DFT results

Ba₂RuSnO₆ (P4/mmm) was studied in HSE06 (remark: doubtful; without LO-TO splitting), where its highest phonon wavenumber at q = 0 (without LO–TO splitting) equals 716 cm^-1.
Within PBEsol, ordered Ba₀.₅Sr₀.₅PdGa (P3̄m1) (remark: without LO-TO splitting) is found to have a highest phonon wavenumber at q = 0 (without LO–TO splitting) of 190 cm^-1.